Within r²SCAN, bismuth on the germanium site (8-fold site) in La2ScRh4Ge3 [No. 21] (1 of 9 replaced) is found to have an energy of substitution of 0.5 eV.